Within PBEsol, tetragonal Al6PtBa in P4/mmm, tetragonal is found to have a density of electronic states g(E) within roughly 0.4 eV on either side of the Fermi level of 0.284 states/eV per atom.

A neutral phosphorus vacancy (V_{P}) (7-fold site) in hexagonal Ni12U2P7 in P-6, hexagonal (42-atom host supercell) was studied in N12, where its density of electronic states g(E) within roughly 0.4 eV on either side of the Fermi level equals 0.994 states/eV per atom, its spin polarisation of the electronic states near the Fermi level equals 29.59 %, its total magnetization of the cell equals 8.585 Bohr magnetons and its largest on-site spin moment equals 1.872 Bohr magnetons.

Within LDA, a neutral nickel vacancy (V_{Ni}) in tetragonal NiMo2Ti3 in P4/mmm, tetragonal (24-atom host supercell) is found to have a density of electronic states g(E) within roughly 0.4 eV on either side of the Fermi level of 1.214 states/eV per atom.

Within LDA, tantalum incorporated on the zirconium sublattice (Ta_{Zr}) (site 1 of 2) in trigonal Pt2Zr2Se7Te in P3m1, trigonal (1 out of 6) is found to have a density of electronic states g(E) within roughly 0.4 eV on either side of the Fermi level of 0.288 states/eV per atom.

A neutral Zn interstitial in Ba2SrZn in P4/mmm (32-atom cell) was studied in HSE06, where its density of electronic states g(E) within roughly 0.4 eV on either side of the Fermi level equals 0.892 states/eV per atom.

Within HISS, a neutral germanium vacancy (V_{Ge}) in tetragonal Mn2YGe2 in I4/mmm, tetragonal (25-atom host supercell) is found to have a density of electronic states g(E) within roughly 0.4 eV on either side of the Fermi level of 0.271 states/eV per atom, a spin polarisation of the electronic states near the Fermi level of -19.50 %, a total magnetization of the cell of 42.11 Bohr magnetons and a largest on-site spin moment of 4.318 Bohr magnetons.

Within r²SCAN, tetragonal Ni4La2GeP3 in P-4m2, tetragonal is found to have a density of electronic states g(E) within roughly 0.4 eV on either side of the Fermi level of 0.523 states/eV per atom.

A neutral Ta vacancy in Ta2Nb2Mn in I4/mmm (25-atom cell) was studied in HSE06, where its density of electronic states g(E) within roughly 0.4 eV on either side of the Fermi level equals 0.759 states/eV per atom.